We ran PBEsol+DMFT on a neutral Fe vacancy in TaRuFeAl in F-43m (32-atom cell) and found that its maximum dynamically screened moment of a d shell in the paramagnetic state is 0.193 μ_B and its max. instantaneous d moment is 1.685 μ_B.

When Y2PdGa in Fm-3m, No. 225 is calculated with PBEsol, the lowest zone-center optical phonon frequency (negative if imaginary) is 41.90 1/cm.

We ran HSE06 on Ba4NiO6 in R-3c and found that its computed widest band gap in the vicinity of the Fermi level is 2.525 eV and its computed gap between the highest occupied and lowest unoccupied levels is 2.525 eV.

When Cs2LiIrBr6(11-20) surface in P-3m1, No. 164 (7.4 Å film) is calculated with PBEsol, the surface formation energy is 0.14 J/m².

When Mg_Ag in Na2AgSbCl6 in R3, No. 146 (1 in 4) is calculated with r²SCAN+rVV10, the total spin magnetic moment of the cell is 1 μ_B and the largest atomic spin magnetic moment is 0.149 μ_B.

When BaPdCl4(010) surface in Pbcn, No. 60 (18.6 Å film) is calculated with HSE06, the avg. NN distance rNN is 2.448 angstrom, the slab thickness between the outermost nuclei is 16.93 angstrom and the separation of the closest pair of atoms is 2.305 angstrom.

When Mo_Ga× (10-fold site) in Sc2MoGa5 in I4mm, No. 107 (32-atom cell, from the pure elements) is calculated with PET-OMat-S (machine-learned potential), the formation enthalpy is 0.83 eV.

We ran PBEsol on V_P× (site 3 of 4) in ordered AlP0.5As0.5 in P1, No. 1 (32-atom cell) (remark: doubtful: it relaxed to a cell whose proportions differ from the given one's by over 8%) and found that its computed gap between the highest occupied and lowest unoccupied levels is 0.000 eV.

When an ultrathin sheet of InGeTe3 in P-31m, No. 162 (4 layers) is calculated with rVV10 (remark: doubtful), the energy of cleavage is 0.43 J/m².

We ran optB88-vdW on Pd2In3 in P-3m1, No. 164 and found that its density of states N(E) averaged over approximately EF ± 0.4 eV is 0.315 states/eV per atom.

When Ga_Ti in alpha-TiCr2 (1 in 8) is calculated with LDA (remark: doubtful: it includes the strain energy of another functional's geometry), the substitutional energy is 0.47 eV.

We ran r2SCAN on Ru_Fe in Sr3CaFe4O12 in P4/mmm, No. 123 (1 in 8) and found that its length of lattice vector a is 5.433 angstrom, its unit-cell parameter c is 7.658 angstrom, its average of the 6 shortest interatomic distances from the doping site is 1.931 angstrom and its ΔV_atom/V_atom is 2.371 %.

We ran SCAN on ordered Mg0.75Cd1.25Si in P-43m, No. 215 (remark: doubtful) and found that its n(589 nm) is 5.336 and its n(193 nm) is 0.507.

When Hf2Ta2AlC3 in P63/mmc is calculated with BEEF-vdW, the density of states N(E) averaged over approximately EF ± 0.4 eV is 0.259 states/eV per atom.

We ran LDA on SrCoNi2(11-20) surface in R-3m, No. 166 (8.0 Å film) and found that its computed bandgap energy is 0.00 eV.

When a sheet of AuF2 in Cmce (4 layers) is calculated with r²SCAN+D3(BJ), the energy of cleavage is 0.43 J/m².